Computed values

Sr6RhSb2 (P-62m) by MS-B86bl -> calculated energy gap 0.00 eV
tetragonal La2SbTe3 (P4/nmm, #129), neutral V_Te defect (site 3 of 3), 24-atom cell by HISS (remark: doubtful) -> D(E) averaged from about 0.4 eV below to about 0.4 eV above EF 0.204 states/eV per atom